DFT results

## KTl2MoF6 in Fm-3m, cubic
r2SCAN+U results
m(Mo): 1.73 μ_B
m(F): 0.03 μ_B

## V3Mo4 in R-3, rhombohedral
r2SCAN results
Drude plasma energy ħΩ_p: 7.00 eV
rms band velocity at the Fermi level: 7.01 ×10⁵ m/s
product of electrical resistivity ρ and carrier mean free path λ: 7.34 ×10⁻¹⁶ Ω m²
min. plasma freq.: 6.84 eV
ħω_p (max): 7.32 eV
ρλ along the most favorable axis: 6.75 ×10⁻¹⁶ Ω m²

## C10H12Br4CuN2 in C2/c, monoclinic
r2SCAN+rVV10 results
magnetization: 0.031 T

## ZrAlGe in Cmcm, orthorhombic
r2SCAN results
unscreened free-carrier plasma energy ħω_p: 4.73 eV
minimum principal-axis bare plasma energy ħω_p,min: 4.24 eV
lowest volume plasmon energy E_p: 17.21 eV
fraction of incident sunlight absorbed by an opaque specimen: 45 %
visible light transmittance of a 10 nm film: 18 %
width of the photon-energy range with hyperbolic dispersion: 0.00 eV

## RbTl2Np3O12 in R-3m, rhombohedral
r2SCAN shifted to the HSE06 gap results
n(E ⊥ c) at 589 nm: 2.39
RI at 589 nm (along c): 2.21

## TiVPt2 in P4/mmm, tetragonal
r2SCAN results
minimum Ti–Pt interatomic distance: 2.76 angstrom
minimum V–Pt interatomic distance: 2.76 angstrom

## Mg8GaSn2 in C2/m, monoclinic
r2SCAN results
width of the photon-energy range with hyperbolic dispersion: 0.00 eV
mean imaginary part of the interband dielectric function from 800 to 2500 nm: 38

## Ca2NiTeO6 in P2_1/c, monoclinic
r2SCAN+U results
formation energy relative to the convex hull: 0.0 meV per atom
mass density: 5.18 g cm⁻³
energy of formation including the spin-orbit interaction: -2.235 eV per atom

## SnVS3 in Pnma
r2SCAN+rVV10 results
average QTAIM charge of Sn: 1.21 e
average QTAIM charge of V: 1.56 e
average QTAIM charge of S: -0.92 e

## AgSbS2 in P21/m
r2SCAN+rVV10 results
formation energy per atom: -0.21 eV per atom
measured: AgSbS2 (phase not stated): formation enthalpy -103 kJ/mol, or -0.267 eV/atom (298 K, EMF)

## Ag2TiI6O18 in R-3, rhombohedral
r2SCAN results
band-gap shift per unit pressure: -40.6 meV/GPa
calculated volume deformation potential of the band gap a_V: 1.41 eV
calculated change in the smallest direct energy gap per unit volumetric strain: 1.46 eV
bulk modulus B: 34.6 GPa

## Ni6Cu5In in P2/m, monoclinic
r2SCAN results
formation energy per atom: 0.05 eV per atom

## YNi2AsN in Cmcm
r2SCAN results
electric field gradient V_zz at As: -2.08 ×10²¹ V/m²
EFG asymmetry parameter η at the As site: 0.99
modulus of the arsenic nuclear quadrupole coupling e²Qq/h: 15.6 MHz
max. NQR freq. (As): 9.00 MHz
electric field gradient V_zz at N: 4.09 ×10²¹ V/m²
EFG asymmetry parameter η at the N site: 0.47

## La4IrPtAu2 in P2/m, monoclinic
r2SCAN results
unscreened free-carrier plasma energy ħω_p: 3.85 eV
minimum principal-axis bare plasma energy ħω_p,min: 3.62 eV
lowest volume plasmon energy E_p: 2.42 eV
photon-energy span of the clear window above the plasmon: 0.00 eV
−ε_1/ε_2 at 633 nm: 1.2
fraction of incident sunlight absorbed by an opaque specimen: 41 %

## Th2Co2Au in Cmmm
r2SCAN results
Drude plasma energy ħΩ_p: 4.08 eV
rms band velocity at the Fermi level: 3.79 ×10⁵ m/s
product of electrical resistivity ρ and carrier mean free path λ: 12.4 ×10⁻¹⁶ Ω m²
min. plasma freq.: 3.07 eV
ħω_p (max): 4.55 eV
ρλ along the most favorable axis: 10.0 ×10⁻¹⁶ Ω m²

## NbN2F5 in Imm2
r2SCAN+rVV10 results
Nb 4d electron count per atom (filled states): 2.2
normalized first moment of the occupied Nb 4d projected density of states about the VBM: -3.02 eV
N 2p electron count per atom (filled states): 3.0
normalized first moment of the occupied N 2p projected density of states about the VBM: -1.75 eV
F 2p electron count per atom (filled states): 5.4
normalized first moment of the occupied F 2p projected density of states about the VBM: -1.59 eV